Simulation summary

compound	symmetry	system	method	remark	result
the gas-phase reaction SbEt3 → SbEt2 + Et	-	-	a collision-limit estimate on ωB97M(2)//PBE0-D3(BJ)	not checked against measurements	log10 of the upper-bound first-order rate constant (s⁻¹) in the high-pressure limit at 200 °C -6.5; log10 of the upper-bound first-order rate constant (s⁻¹) in the high-pressure limit at 300 °C -1.8; log10 of the upper-bound first-order rate constant (s⁻¹) in the high-pressure limit at 400 °C 1.5
Al<sub>2</sub>O<sub>3</sub> (amorphous, surface OH: 7.2 nm⁻²)	-	band of the bend of OH bonded to two Al (the 3rd highest in wavenumber of 6 such; one mode per cell), 1.1 nm² cell	r2SCAN+rVV10	such values missed their lab check in r2SCAN+rVV10; one small patch, and a learned potential made the glass	band position (harmonic approximation) 992 cm^-1; harmonic band position after H → D exchange 750 cm^-1
H-covered Si0.5Ge0.5(001)-2×1	-	reaction H* + H* → H2(g) (recombinative desorption) at neighbouring atoms of two dimers in one row (Si-H and Si-H), 2.46 nm² cell	r2SCAN+rVV10	this method missed its lab check on barriers; one random arrangement of the alloy	forward activation energy 2.36 eV; barrier for the back reaction of the adsorbed products 0.06 eV; overall barrier height, largest energy difference between any state and a later, higher one, counting desorption 2.36 eV
(101) face of alpha-cristobalite SiO<sub>2</sub> carrying 4.9 hydroxyls per square nanometre as single silanols	-	C atom (in C9H23HfN2O; bonded to 2 H, N and C; one of 2 alike) of the adsorbed product of the step O-Hf(NEtMe)3* + iPrOH → O-Hf(NEtMe)2(OiPr)* + HNEtMe (earlier: Hf(NEtMe)4 binds at O-H and loses NEtMe as HNEtMe), coverage 0.61 per nm²	r2SCAN on r2SCAN+rVV10 geometries	the product may have lower forms	C Bader charge (ground state) 0.39 e; atoms-in-molecules (AIM) charge on C with the core vacancy present and its charge counted -0.72 e; number of electrons gained by the adsorbate on core-hole formation from Bader analysis, which overestimates the charge transfer 0.07; spread of the C 1s initial-state shifts across like atoms (highest minus lowest) 0.10 eV
amorphous HfO<sub>2</sub> with 6.7 OH per 100 Å² of surface	-	reaction Ru(chd)(CO)3 → Ru(chd)(CO)2* + CO (Ru(chd)(CO)3 = tricarbonyl(1,3-cyclohexadiene)ruthenium), 1.19 nm² cell	optB88-vdW//r2SCAN+rVV10	r2SCAN+rVV10 missed its lab check on barriers; one patch of a glass that a learned potential made	barrier height measured from the adsorbed state 1.39 eV; apparent barrier (transition state vs. separated reactants) 0.25 eV
a (111) superlattice of perovskite SrTiO3 and CaTiO3	-	3 and 1 cation planes in turn, stress-free, space group P1, pseudocubic axes a ≤ b ≤ c, single domain at 0 K and fixed strain	DFT (LDA)	the same calculation in r2SCAN+rVV10 missed its lab check; functionals disagree over twofold along one direction; functionals disagree on how polar it is; the cell is polar, so this may be a frozen ferroelectric's response; its symmetry isn't settled; omits the quantum motion that keeps real SrTiO3 non-polar	orientationally averaged static dielectric constant 226; static dielectric constant along the stacking direction 291; static dielectric tensor component ε<sub>aa</sub> 329; static permittivity in the b direction 143; total (ionic + electronic) dielectric constant in the c direction 206
wurtzite AlN with Be on 4.17% of the cation sites and Hf on 4.17% of the cation sites	-	stress-free, one quasi-random Al44Be2Hf2N48 cell, lowest unconstrained path found for polarization reversal in 48 formula units	DFT-r2SCAN	not checked against measurements	ferroelectric switching barrier 80.3 meV per formula unit
amorphous oxide with a metal composition of In:Ga:Zn = 1:3:2	-	O atom (bonded to 2 Ga and 1 Zn; 3.51 Å from the defect) at interstitial H (charge -1; as a hydroxyl; nearest metals Ga at 2.3 Å, Zn at 2.5 Å, Ga at 2.8 Å, Zn at 2.8 Å and Ga at 2.9 Å)	HSE06 on r2SCAN geometries	such values missed their lab check; a learned potential made the glass; metals trap two of the electrons, and in HSE06 such forms are almost never as stable as charge +1	C_Q(¹⁷O) 5.82 MHz
wurtzite ZnO	P63mc	C migration by the vacancy mechanism, path: the lowest for long-range travel, on O's site, paired with a vacancy of O, charge 0	DFT-HSE06	not checked against measurements	E<sub>mig</sub> 1.98 eV
CH4 adsorbed on Ni/Si-terminated NiSi(111)	-	-	rev-vdW-DF2	this method missed its lab check	binding energy to the surface (negative if bound) -0.16 eV
gaseous CCl	-	name: chloromethylidyne radical	ωB97M-V without VV10//ωB97X-D3(BJ)	not checked against measurements	mean electronic polarisability at zero frequency 3.99 Å3
gas-phase dissociative ionization e⁻ + GeCl4(PMe3) → GeCl3(PMe3)⁺ + Cl + 2 e⁻	-	-	PBE0-D3(BJ)//ωB97X-D3(BJ)	not checked against measurements	thermochemical reaction threshold ΔE(0 K) 8.92 eV
the reaction Ir(acac)(CO)2(g) + 3 NH3(g) → Ir(s) + 3 HCN(g) + 4 CO(g) + 13/2 H2(g)	-	acac: acetylacetonate	ωB97M(2) with measured sublimation enthalpies	the same calculation in ωB97M-V missed its lab check	reaction enthalpy ΔH at T = 298 K 8.66 eV
Rh<sub>3</sub>InPbS<sub>2</sub> (rhodium indium lead sulfide)	R-3m, rhombohedral	r2SCAN structure	r2SCAN + Boltzmann transport with a constant mean free path	not checked against measurements	three-axis average of the transverse orbital MR at a field-mean free path product of 100 T nm 1.6 %; three-axis average of the transverse orbital MR at a field-mean free path product of 1000 T nm 67 %; orbital LMR at B × MFP = 100 T nm (mean of three axes) 0.42 %; orbital LMR at B × MFP = 1000 T nm (mean of three axes) 7.6 %
stack of MoS2, MoS2 and WS2 (bottom to top) in AbA BcB CbC stacking	-	sites lettered from the bottom, anions in capitals, strained to a common lattice	rev-vdW-DF2 with spin-orbit coupling	not checked against measurements	proportion of the conduction-band-edge state localised in layer 2 from the bottom 44 %; proportion of the conduction-band-edge state localised in layer 3 from the bottom 6 %
aluminium antimonide	-	substitutional tellurium on the antimony site, charge +1, no free-carrier scattering, 1e20 defects/cm³	HSE06 (partly with r2SCAN force constants) + T-matrix and Boltzmann transport	the same calculation in r2SCAN missed its lab check on dopants that give free carriers; the defect's scattering is probably a little low	average phonon-defect scattering rate at 0.5 THz 0.0020 ns⁻¹; average phonon-defect scattering rate at 1 THz 0.039 ns⁻¹; average phonon-defect scattering rate at 1.5 THz 0.51 ns⁻¹; average phonon-defect scattering rate at 2 THz 2.6 ns⁻¹; average phonon-defect scattering rate at 3 THz 2.1 ns⁻¹
dissociative electron ionisation of an isolated SiF(OSiH<sub>3</sub>) molecule into SiF⁺, neutral SiH<sub>3</sub>O and 2 outgoing electrons	-	-	B2GP-PLYP-D3(BJ)//ωB97X-D3(BJ)	not checked against measurements	thermochemical reaction threshold ΔE(0 K) 13.05 eV
scission of a ring bond in cyclo[C(C)CCCHCHCH]*, yielding CCCHCHCHCC*, on Ru(10-15)	-	-	optB88-vdW//rev-vdW-DF2	the same calculation in rev-vdW-DF2 missed its lab check	E<sub>TS</sub> − E<sub>IS</sub>, with the adsorbed reactant as initial state 0.93 eV
SiH<sub>2</sub>Cl<sub>2</sub> + HN(CH<sub>3</sub>)<sub>2</sub> → SiHCl<sub>2</sub>N(CH<sub>3</sub>)<sub>2</sub> + H<sub>2</sub> (gas-phase protonolysis)	-	-	r2SCAN-D4//ωB97X-D3(BJ)	the same calculation in ωB97M-V missed its lab check on activation energies	298 K activation enthalpy for the singlet channel measured from the separated-reactant asymptote 96.4 kJ/mol
an O vacancy near the interface of amorphous SiO2 on amorphous InGaZnO4 (model 2)	-	0.4 Å into the amorphous SiO2 from interface 1, at a site bonded to 2 In + 1 Si	DFT-HSE06	one site in one model; a metastable level; includes a wider rearrangement of the stack; this method missed its lab check	(+2/+1) charge transition level above the a-InGaZnO<sub>4</sub> VBM 1.72 eV; energy from the +2/+1 transition level up to the amorphous InGaZnO<sub>4</sub> CBM 0.91 eV; (+2/+1) charge transition level above the a-SiO<sub>2</sub> VBM 3.16 eV; energy from the +2/+1 transition level up to the amorphous SiO<sub>2</sub> CBM 4.31 eV; (+1/0) charge transition level above the a-InGaZnO<sub>4</sub> VBM 1.39 eV; energy from the +1/0 transition level up to the amorphous InGaZnO<sub>4</sub> CBM 1.24 eV
aqueous-phase attack of the HF<sub>2</sub>⁻ ion that cleaves the Si–N bond of SiF<sub>3</sub>-N(SiH<sub>3</sub>)<sub>2</sub> (a cluster representing silicon nitride)	-	3 further explicit waters, etchant at 1 mol/L, associative path	ωB97M-V/C-PCM//B3LYP-D4	this method missed its lab check	complexation free energy at 25 °C (reactant complex minus separated reactants) 32.4 kJ/mol; Gibbs free energy of the first intermediate (adduct) relative to the separated reactants at 25 °C -19.5 kJ/mol; Gibbs free energy ΔG at 25 °C of the second transition state, in which the Si–F bond forms and hydrogen is transferred, referenced to infinitely separated reactants 7.9 kJ/mol; second-intermediate free energy referenced to the free reactants (adduct, 25 °C) 0.6 kJ/mol; Gibbs free energy of TS3 (2 H transfers) relative to the separated reactants at 25 °C 7.1 kJ/mol; Gibbs free energy change for forming the third intermediate (adduct) from the isolated reactants at 25 °C -63.0 kJ/mol
bare TiN(100)	-	bis(ethylcyclopentadienyl)ruthenium adsorbed on a full inhibitor layer of pyridine (bound by pyridine → C5H4N* + ½ H2; 4.5 per nm²), less one molecule per cell,, 1.78 nm² cell, gas at 10 Pa	transition-state theory on r2SCAN+rVV10	not checked against measurements; its electronic state is in doubt; with estimated vibrations	log₁₀ of the equilibrium fractional surface coverage of the undissociated molecule at 250 °C, reactions excluded -8.8
zinc-blende AlAs	F-43m	Ti on Al's site, charge +1	DFT-PBEsol	-	titanium–arsenic distance for the 4 closest arsenic neighbors 2.46 Å; force constant k of the Ti–As stretch (4 nearest As atoms) 7.3 eV/Å²
gas-phase reaction Ir(Me-amd)(CO)2 → Ir(CO)2 + Me-amd	-	Me-amd: N,N'-dimethylacetamidinato	PBE0-D3(BJ)	-	Ir-L bond length in the reactant (L = leaving ligand, bound through N) 2.069 Å; summed Wiberg-Mayer bond order to the departing ligand 0.80; total Bader charge of the departing ligand in the reactant complex -0.40 e; vertical electronic dissociation energy (unrelaxed fragments) 553 kJ/mol